* ZnCs4O3 (P2_1/c, monoclinic): hybrid DFT (HSE06) calculated band gap Eg 3.07 eV
* (010) TaBi3O7 surface (C222_1, orthorhombic): DFT (r2SCAN) surface formation energy 0.51 J/m^2